First-principles data

(211) YReB₄ surface (Pbam)
functional: r2SCAN+rVV10
work function: 4.20 eV

CdZnAsBr (Pmma)
functional: r2SCAN meta-GGA
net moment: 0.00 μB/atom